formula; system; functional; remark; bonded N–C distance [Å]; bonded N–W distance [Å]; distance from N to the nearest surface Mo atom [Å]; largest N(adsorbate)–Mo(surface) bond distance [Å]; vertical position with respect to the top non-H surface atom prior to adsorption [Å]
clean Mo(110); "N atom (in C10H24N3W; bonded to C and W, and to 2 Mo of the surface) of reacted W(NtBu)2(NMe2)2 (split into C10H24N3W (on Mo) and C2H6N (on Mo)), coverage = 0.65/nm2"; r²SCAN+rVV10; other products may be lower; 1.51; 1.95; 2.22; 2.34; 2.0